Simulation summary

compound  space group  method  reflectance (450 nm) [%]  reflectance (550 nm) [%]  reflectance (633 nm) [%]  reflectance (650 nm) [%]
Ni<sub>2</sub>IrB  Cmcm, no. 63  r2SCAN  54  62  66  66
LaAgGa  P-6m2  r2SCAN  50  56  58  59
Sr<sub>2</sub>NiIr<sub>3</sub>Sn<sub>4</sub>  P-4m2, no. 115  r2SCAN  49  56  58  58
Sc4CuC2Bi  P-6m2  r2SCAN  48  48  46  44
LaMgZn<sub>11</sub>  C2/m, no. 12  r2SCAN  72  75  73  73
SrSc<sub>2</sub>Pt<sub>9</sub>  R-3m, no. 166  r2SCAN  58  63  67  67
Ca<sub>5</sub>InGa<sub>2</sub>  I4/mcm, no. 140  r2SCAN  63  62  57  57
Sr<sub>3</sub>Pt<sub>7</sub>Au<sub>2</sub>  R-3m, no. 166  r2SCAN  53  60  61  61
K<sub>6</sub>InS<sub>4</sub>  P6<sub>3</sub>mc, no. 186  r²SCAN+rVV10  9  7  6  6
Pd2PtBi  P4/mmm  r2SCAN  63  66  64  62
Ti<sub>3</sub>GeN  Cmcm, no. 63  r2SCAN  45  47  52  53
SrMg<sub>2</sub>In  Cmcm, no. 63  r2SCAN  55  58  58  59
NdCdGa  P-62m, no. 189  r2SCAN  58  59  55  54
Ta<sub>4</sub>Mn<sub>3</sub>Ru  Pmmm, no. 47  r2SCAN  59  58  56  56
Pt<sub>5</sub>Al<sub>2</sub>Si  Pbam, no. 55  r2SCAN  48  51  52  54
TaRh<sub>2</sub>Ir<sub>8</sub>  C2/m, no. 12  r2SCAN  69  71  74  74